Task: estimate the r²SCAN+rVV10 result for the reaction O-H* + SiH2(NEt2)2 → O-SiH(NEt2)2* + H2 (first ligand exchange) on α-cristobalite SiO2(101) slab with 4.9 single Si–OH groups per square nanometer of surface (1.63 nm² supercell) (remark: this method missed its lab check on barriers).
Answer: activation energy E_a measured from the adsorbed state 1.40 eV, E_TS relative to the separated reactants 0.38 eV, reverse barrier height measured from the adsorbed product state 2.23 eV and overall energy barrier including desorption (largest rise from any state to a subsequent one) 1.40 eV

Q: What does HSE06-D3(BJ)//r²SCAN+rVV10 give for the reaction N-H* + SiMe2(NMe2)2 → N-SiMe2(NMe2)* + HNMe2 (SiMe2(NMe2)2 = bis(dimethylamino)dimethylsilane) on AlN(0001), with NH2 on three in four of the top Al atoms and NH3 on the rest (1.00 nm² cell) (remark: r2SCAN+rVV10 missed its lab check on barriers; the polar slab has an unscreened field)?
A: The activation barrier relative to the adsorbed state is 2.58 eV and the TS energy relative to separated reactants is 1.98 eV.

Task: estimate the r²SCAN+rVV10 result for the etch step (*Si)GeBr3 + H2O(g) → *SiH + GeBr3(OH)(g) (H2O breaking the last Ge-Si back bond) on Si(111), with one H on each top Si atom (1.15 nm² cell) (remark: this method missed its lab check on barriers).
Answer: E_a (from the adsorbed state) 2.36 eV, barrier height relative to the separated reactants 2.10 eV, activation energy of the reverse reaction starting from the adsorbed products 1.91 eV and overall energy barrier (largest increase from any state to a subsequent one, including desorption) 2.36 eV

Task: estimate the rev-vdW-DF2 on r²SCAN+rVV10 geometries result for the reaction In-O + H2O → In-OH + H-O of one molecule with one In-O bond in InGaZnO4 in non-crystalline form (at one 2.09 Å bond picked as typical, with the attacked In bonded to 5 O, and the leaving O to 1 Ga, 1 Zn and 1 In at angles of 102° and 137° to the bond) (remark: barely checked against measurements; a learned potential made the glass; other bonds change too; probably about 0.2 eV too low, to judge by coupled cluster on molecules; the search is unsure in glasses with a metal; includes the molecule's move from another atom, where it may react more easily; the attacked bond doesn't fully break).
Answer: activation energy E_a from the lowest-energy pre-reaction state at the bond 1.45 eV

Task: estimate the r²SCAN+rVV10 result for the etch step (*Si)2(*SiH)Ge(OH) + H2O(g) → (*Si)(*SiH)Ge(OH)2 + *SiH (H2O breaking the Ge-Si back bond) on Si0.5Ge0.5(100)-2×1 with one H saturating the dangling bond of each dimer atom (Ge site with initial bond lengths Ge-O 1.81 Å and Ge-Si 2.40, 2.42, 2.46 Å, breaking the 2.42 Å bond, 1.22 nm² cell) (remark: this method missed its lab check on barriers; one random arrangement of the alloy).
Answer: E_a (from the adsorbed state) 1.77 eV, barrier height relative to the separated reactants 1.26 eV and backward activation energy E_a,b 1.00 eV

Task: estimate the rev-vdW-DF2 on r²SCAN+rVV10 geometries result for the reaction Si-C + H2O → Si-OH + H-C of one molecule with one Si-C bond in a-SiCN:H with 21 at.% H (modeled as Si46N32C26H28) (at a typical Si–C linkage of 1.9 Å, target Si bonded to 2 N and 2 C, leaving C to 2 H and 2 Si, with Si–C–X angles of 107°, 110° and 112°) (remark: barely checked against measurements; the glass is a bond-switching model; other bonds change too; this glass's gap and easiest reactions may be those of defects; probably about 0.2 eV too low, to judge by coupled cluster on molecules; includes the molecule's move from another atom, where it may react more easily).
Answer: activation energy E_a from the lowest-energy pre-reaction state at the bond 1.56 eV

Q: What does HSE06-D3(BJ)//r²SCAN+rVV10 give for the reaction Hf(NEtMe)4 → HfC12H32N4(H)* (in which the surface's O-H bond parts, with what it took from the surface in brackets; Hf(NEtMe)4 = tetrakis(ethylmethylamido)hafnium) at a full inhibitor layer of bis(dimethylamino)dimethylsilane (bound by SiMe2(NMe2)2 + H* → SiC4H12N* + C2H7N; 1.7 per nm²), less one molecule per cell, on amorphous HfO2 with 6.7 OH/nm² (1.19 nm² supercell) (remark: not checked against measurements; crowded by its periodic images; one patch of a glass that a learned potential made)?
A: The activation barrier relative to the adsorbed state is 0.12 eV.

Q: What does r²SCAN+rVV10 give for the reaction In(CH3)3(g) + H* → In(CH3)2* + CH4(g) (exchange with a surface group; the molecule's C atom bonds to the surface group's H atom, and the rest of the molecule stays on the surface) at a surface P atom on H-covered InP(001)-2×2 (one H on each dimer, 1.39 nm² cell) (remark: not checked against measurements)?
A: The E_a from the adsorbed state is 0.95 eV, the transition state energy with respect to the isolated reactants is -0.06 eV and the reverse reaction barrier relative to the adsorbed product state is 1.28 eV.

Task: estimate the rev-vdW-DF2 on r²SCAN+rVV10 geometries result for the reaction Si-CH3 + H2O → Si-OH + CH4 of one molecule with one Si-CH3 bond in organosilicate glass (SiCOH) with two methyl groups to three Si (modelled as Si27C18O45H54) (at the bond with the lowest transition state found) (remark: barely checked against measurements; the glass is a bond-switching model; probably about 0.2 eV too low, to judge by coupled cluster on molecules).
Answer: activation energy E_a from the lowest-energy pre-reaction state at the bond 1.93 eV

Task: estimate the optB88-vdW//r²SCAN+rVV10 result for the reaction acetone → C3H5O* + H* (by C-H scission) on clean (110) surface of tungsten (1.13 nm² supercell) (remark: r2SCAN+rVV10 missed its lab check on barriers; the adsorbed molecule has a nearly broken bond).
Answer: activation barrier relative to the adsorbed state 0.58 eV

Task: estimate the HSE06-D3(BJ)//r²SCAN+rVV10 with a CCSD(T) cluster correction result for the etch step (*Ge)2(*GeH)GeH + MeOH(g) → (*Ge)2(*GeH)Ge(OCH3) + H2(g) (MeOH replacing H) on H-terminated Ge(100)-(2×1) (one H per dimer atom) (1.28 nm² surface cell) (remark: r2SCAN+rVV10 missed its lab check on barriers).
Answer: E_a (from the adsorbed state) 1.98 eV, barrier height relative to the separated reactants 1.69 eV, activation energy of the reverse reaction starting from the adsorbed products 1.90 eV and overall energy barrier (largest increase from any state to a subsequent one, including desorption) 1.98 eV

Task: estimate the ωB97M-V//r²SCAN+rVV10 result for the ligand transfer O* + SiF4 → O-SiF3* + F*, which hands F to a top Al atom (originally bonded to 3 O) on clean surface of amorphous Al2O3 (1.11 nm² surface cell) (remark: not checked against measurements; one patch of a glass that a learned potential made; the saddle may be that of another motion).
Answer: E_a from the adsorbed state 0.00 eV, TS energy relative to separated reactants -2.08 eV, activation barrier in the reverse direction 0.04 eV and effective barrier, defined as the largest rise from any state to a later state 0.00 eV

Q: What does RPBE//r²SCAN+rVV10 give for the etch step (*N)2(*NH)SiF + HF(g) + H2O(g) → (*N)(*NH)SiF2 + *NH + H2O(g) (HF breaking the Si-N back bond (to *N), with H2O as the proton's relay) on amorphous Si3N4 with 4.3 NH2 and 4.3 NH per nm² (at the Si that starts bonded to F at 1.61, N at 1.70, N at 1.78 and N at 1.82 Å, whose 1.78 Å bond breaks, 1.16 nm² cell) (remark: r2SCAN+rVV10 missed its lab check on barriers; a lower path may exist; its edge-sharing tetrahedra may be unusually reactive; one patch of a glass that a learned potential made; one site of one small amorphous model; the surface is metastable, as it has a lower form)?
A: The E_a (from the adsorbed state) is 1.82 eV, the barrier height relative to the separated reactants is 1.14 eV and the activation energy of the reverse reaction starting from the adsorbed products is 1.95 eV.

Task: estimate the optB88-vdW//r²SCAN+rVV10 result for the reaction Mo(PhEt)2 → C16H19Mo* + H* (by C-H scission; Mo(PhEt)2 = bis(ethylbenzene)molybdenum) on clean (110) surface of molybdenum (1.12 nm² supercell) (remark: r2SCAN+rVV10 missed its lab check on barriers; a lower path may exist; crowded by its periodic images; the adsorbed molecule has a nearly broken bond).
Answer: activation barrier relative to the adsorbed state 0.36 eV

Task: estimate the r²SCAN on r²SCAN+rVV10 geometries result for the reaction B-N + HF → B-F + H-N of one molecule with one B-N bond in amorphous SiBCN with 8 at.% H (Si28B24N54C8H10 model) (scission of one typical 1.46 Å bond, first shell of attacked B: 3 N, of departing N: 1 B + 2 Si, N-centered angles involving this bond 81° and 83°) (remark: barely checked against measurements; the glass is a bond-switching model; this glass's gap and easiest reactions may be those of defects; probably about 0.2 eV too low, to judge by coupled cluster on molecules; the highest of 2 saddles; next to no barrier is left with zero-point energy; a higher saddle may lie on the way).
Answer: activation energy E_a from the lowest-energy pre-reaction state at the bond 0.03 eV

Q: What does RPBE//r²SCAN+rVV10 give for the reaction SiCl2(g) + Cl* → SiCl3* (insertion in a surface bond) at a surface Si atom on Cl-covered pseudomorphic Si0.75Ge0.25(001)-2×1 with the in-plane lattice of Si, film strain −1.0% (2.36 nm² surface cell) (remark: not checked against measurements; one random arrangement of the alloy)?
A: The E_a from the adsorbed state is 0.81 eV, the transition state energy with respect to the isolated reactants is 0.97 eV, the ΔE‡_rev is 1.42 eV and the energetic span of the reaction path (largest rise from any state to a later one) is 0.97 eV.